Computed values

- cubic Ag7LuO12 (Im-3): SevenNet-l3i5 (machine-learned potential) minimum optical phonon frequency ω_min at the Γ point (imaginary modes negative) -83.41 cm-1
- rhombohedral NiCoTi2Si2 (R3m): LAK density of states N(E) averaged over approximately E_F ± 0.2 eV 0.580 states/eV per atom
- monoclinic Co7V3 (C2/m), +0.5% (100) biaxial strain: PET-OMAD-S (machine-learned potential) average volume per atom 10.7 A^3/atom
- Zn2CuGaSe4 (Fmm2): HSE06 calculated energy gap 1.83 eV
- monoclinic AlB2N3 (C2/m), 1.5 GPa: r²SCAN+rVV10 unit-cell edge length a 13.31 Å, b lattice parameter 2.655 Å, c lattice constant 7.958 Å, density ρ 2.530 g/cm³, mean NN distance 1.485 Å, shortest center-to-vertex distance in the N coordination polyhedron 1.406 Å
- cubic IrReMoGe (F-43m), cell parameters taken from MoMnIrGe: r2SCAN bulk modulus B_0 341 GPa
- tetragonal Ac2ZnO4 (I4/mmm), +1% (001) biaxial strain: r²SCANh calculated E_g (direct) 4.279 eV
- rhombohedral In2AgAu2Cu (R3m): PBEsol average volume per atom 20.6 A^3/atom